First-principles data

At the r²SCAN level, the (001) facet of CuAl3P2Te2 (space group P-4m2, No. 115) shows a γ_surf of 0.41 J/m^2. At the r²SCAN level, the (110) facet of HoTi2Ga4 (space group I4/mmm, No. 139) shows a γ_surf of 1.54 J/m^2. At the r²SCAN level, the (11-22) surface of DyZn5 (space group P6/mmm) shows a γ_surf of 1.38 J/m^2. According to r2SCAN+rVV10, the (032) facet of wurtz-kesterite Li2ZnSnS4 has a γ_surf of 0.56 J/m^2. According to r2SCAN+rVV10, the (010) surface of Ag2HgSiSe2S2 (space group Pmn21) has a γ_surf of 0.32 J/m^2. At the r2SCAN+rVV10 level, the (100) facet of SiTeS (space group P21/c, No. 14) shows a γ_surf of 0.11 J/m^2. According to r2SCAN+rVV10, the (22-1) facet of Cd2Sb2AsCl (space group C2/c, No. 15) has a γ_surf of 0.49 J/m^2. According to r²SCAN, the (100) facet of Ga8SbAs7 (space group F-43m, No. 216) has a γ_surf of 0.88 J/m^2. According to r²SCAN, the (010) surface of Mg2In6Sn (space group P-1) has a γ_surf of 0.49 J/m^2. According to r2SCAN+rVV10, the (100) facet of B2 lead(II) selenide (remark: perhaps lowered by a distortion) has a γ_surf of 0.24 J/m^2. According to r²SCAN, the (201) facet of Gd2(CN2)NBr (space group Cmmm, No. 65) has a γ_surf of 0.65 J/m^2. At the r²SCAN level, the (0001) facet of Cs2LiGa3F12 (space group R-3m, No. 166) (remark: may be polar) shows a γ_surf of 0.57 J/m^2.